Simulation summary

[transition-state theory on ωB97M-V//PBE0-D3(BJ)] gas-phase reaction Ni(EtCp)2 + HF → Ni(EtCp)F + EtCpH (remark: not checked against measurements; the saddle lies below the separated products; the barrier from the reactants' complex may be much higher): log10 of the rate per molecule in s⁻¹ under 100 Pa of the co-reactant (200 °C) = -3.5, log10 of the rate per molecule in s⁻¹ under 100 Pa of the co-reactant (300 °C) = -2.4, log10 of the rate per molecule in s⁻¹ under 100 Pa of the co-reactant (400 °C) = -1.7
[transition-state theory on r2SCAN+rVV10] clean TiN(100), reaction [C2H3O2]* + MoF6 → F* + [C2H3O2]MoF5* at a full inhibitor layer of acetic acid (bound by AcOH → C2H3O2* + ½ H2; 5.6 per nm²), less one molecule per cell,, 1.78 nm² cell, gas at 10 Pa (remark: not checked against measurements; with estimated vibrations): Arrhenius activation energy of the reaction from the adsorbed state (400 °C) = 2.15 eV, log10 of the prefactor of the reaction from the adsorbed state in s⁻¹ (400 °C) = 13.2, log10 of the rate constant of the reaction from the adsorbed state in s⁻¹ (400 °C) = -2.9, log10 of the forward rate per site in s⁻¹, ignoring the reverse reaction (400 °C) = -2.9
[DFT-r2SCAN] a-InGaZnO4, O atom (bonded to 1 In, 1 Ga and 1 Zn; 3.98 Å from the defect) at an O vacancy holding one H (charge -1; as H on metal; the missing O was bonded to 2 In, 1 Ga and 1 Zn; nearest metals Zn at 1.6 Å, Ga at 2.2 Å, In at 2.4 Å, Ga at 3.1 Å and In at 3.3 Å) (remark: such values missed their lab check; a learned potential made the glass; metals trap two of the electrons, and in HSE06 such forms are almost never as stable as charge +1): quadrupole coupling C_Q of ¹⁷O = 4.24 MHz, field-gradient asymmetry η = 0.84
[DFT-r2SCAN] hexagonal CSi in P63mc, no. 186, 4H polytype, in shear on (11-22) along [-1-123], other stresses relaxed: true shear stress (at 21% shear strain) = 30.0 GPa, true shear stress (at 24.5% shear strain) = 32.6 GPa, true shear stress (at 28% shear strain) = 34.5 GPa, true shear stress (at 31.5% shear strain) = 35.5 GPa, true shear stress (at 33.2% shear strain) = 35.5 GPa, true shear stress (at 34.1% shear strain) = 35.5 GPa
[LAK on r2SCAN geometries] In-Ga-Zn oxide (amorphous, 1:4:1 metal atomic ratio), In atom (neighbours O at 2.05, 2.05, 2.16, 2.19, 2.20 and 2.56 Å; nearest metal Ga at 3.02 Å; 4.53 Å from the defect) at an O vacancy (charge +1; the missing O was bonded to 2 Ga; nearest metals Ga at 1.9 Å, Ga at 2.4 Å, Zn at 2.7 Å, Ga at 2.9 Å and Zn at 3.0 Å) (remark: not checked against measurements; a learned potential made the glass; the isotropic part lacks core polarization; this form is never the stable one in HSE06): isotropic ¹¹⁵In hyperfine coupling = 90.0 MHz, principal ¹¹⁵In hyperfine value (smallest in size) = 89.0 MHz, principal ¹¹⁵In hyperfine value (middle in size) = 89.0 MHz, principal ¹¹⁵In hyperfine value (largest in size) = 92.0 MHz
[harmonic transition-state theory on r2SCAN+rVV10//rev-vdW-DF2] reaction Al(Cp)* → Al* + (Cp)* on Al-terminated Al3Ta(110) (remark: the same calculation in rev-vdW-DF2 missed its lab check on barriers): log10 of the forward rate constant in s⁻¹ (200 °C) = 8.6, log10 of the forward rate constant in s⁻¹ (300 °C) = 9.4, log10 of the forward rate constant in s⁻¹ (400 °C) = 9.9, log10 of the backward rate constant in s⁻¹ (300 °C, per site at unit coverages) = 8.4, log10 of the reaction probability per collision from the gas (300 °C) = 0.0
[harmonic transition-state theory on r2SCAN+rVV10//rev-vdW-DF2] MoF3_ads → MoF2_ads + F_ads on silicon-terminated tetragonal MoSi2(112) (remark: the same calculation in rev-vdW-DF2 missed its lab check on barriers; the surface itself rearranges; further bonds break past the saddle): log10 of the backward rate constant in s⁻¹ (300 °C, per site at unit coverages) = 9.0
[rev-vdW-DF2] *CH3CH(CH3)NCHCNC(CH2)CH2 + *O → *CH3CH(CH2)NCHCNC(CH2)CH2 + *OH on Ni(111) (remark: this method missed its lab check): activation barrier from the separately adsorbed reactants = 1.46 eV
[HSE06 on r2SCAN+rVV10 geometries] isolated slab of 6 cation layers cleaved from bulk brookite TiO2 parallel to (100), indexed on a 9.2 × 5.4 × 5.1 Å cell, bare (remark: not checked against measurements): surface energy (mean of both faces) = 0.98 J/m², magnitude of the difference between its faces' vacuum levels = 0.00 eV
[DFT-HSE06] monoclinic HfO2 in P21/c, vacancy of Hf, charge +1, spin 1/2, about C1 symmetry, nucleus: Hf with 7 O at 2.02 to 2.24 Å, 4.22 Å from the atom with the most spin (remark: a lower, rearranged state exists; the state is in doubt): net spin on the atom (in its Voronoi cell) = 0.009 electrons, net s spin on the atom (in its PAW sphere) = 0.001 electrons, net p spin on the atom (in its PAW sphere) = 0.003 electrons, net d spin on the atom (in its PAW sphere) = 0.005 electrons
[DFT-r2SCAN] cubic Al3Sc in Pm-3m, no. 221, C interstitial (C_i), most stable site, C next to 4 Al and 2 Sc (remark: rough, from a coarse k-mesh): relaxation volume = 8.1 Å³
[HSE06-D3(BJ)//r2SCAN+rVV10] clean Si(001)-(2×1) with one top-layer As neighbour that is not bonded to the reaction site, at the nearest like site, reaction Si2H6(g) → Si2H5* + H* (dissociative adsorption) at the two atoms of one dimer (bare Si and bare Si), 2.36 nm² cell (remark: not checked against measurements): adsorption energy before reaction (negative if bound) = -0.78 eV, reaction energy (from the separated reactants to the product) = -2.78 eV
[transition-state theory on ωB97M-V//r2SCAN+rVV10] a-Si3N4 with an areal density of 4.3 per nm² for NH2 and 4.3 per nm² for NH, Mo(CO)6 adsorbed on a full inhibitor layer of butyltrihydroxysilane (bound by Si(nBu)(OH)3 + NH2* → SiC4H11O3* + NH3; 3.4 per nm²), 1.16 nm² cell (remark: not checked against measurements; one patch of a glass that a learned potential made; the slab has a lower form; with estimated vibrations): Arrhenius activation energy of molecular desorption (250 °C) = 0.45 eV, log10 of the rate constant of molecular desorption in s⁻¹ (150 °C) = 11.1, log10 of the rate constant of molecular desorption in s⁻¹ (250 °C) = 12.1, log10 of the rate constant of molecular desorption in s⁻¹ (350 °C) = 12.8
[r2SCAN on r2SCAN+rVV10 geometries] bare, distorted (100) surface of cubic TaN, F atom (bonded to Ta of the surface) of reacted HF (split into F (on Ta) and H (on Ta)), coverage 0.65 per nm² (remark: the thin slab distorts; the surface is metastable, as it has a lower form; other products may be lower): Bader charge of F (ground state) = -0.69 e, Bader charge of F (with the core hole, counting its charge) = 0.00 e, adsorbate's gain of Bader electrons with the core hole (which overstates the charge transfer) = 0.31
[ωB97M-V without VV10//ωB97X-D3(BJ)] gaseous CuCl(OH), name: chloro(hydroxo)copper (remark: not checked against measurements): mean static electronic polarizability = 8.08 Å³
[r2SCAN+rVV10] freestanding monolayer 2H-WSe2 under 4% biaxial tension with one W vacancy (remark: such values missed their lab check): transition level above valence band (-1/-2) = 1.52 eV, transition level below conduction band (-1/-2) = -0.41 eV, transition level relative to the vacuum level (-1/-2) = -3.88 eV